Simulation summary

| Formula | Case | Method | Remark | Net Rh growth per cycle (100 °C) [atoms/nm²] | Net Rh growth per cycle (200 °C) [atoms/nm²] |
|---|---|---|---|---|---|
| thermal ALD of Rh on Rh(111) from [RhCl(PF3)2]2, then chd | doses: 10 Pa for 2 s then 100 Pa for 10 s, with 5 s purges, chd: 1,3-cyclohexadiene | a mean-field microkinetic model on RPBE//rev-vdW-DF2 (worse than guessing on published processes) | this model missed its lab check; no growth of Rh; that may be false, as this functional puts deposition too far uphill | 0.00 | 0.00 |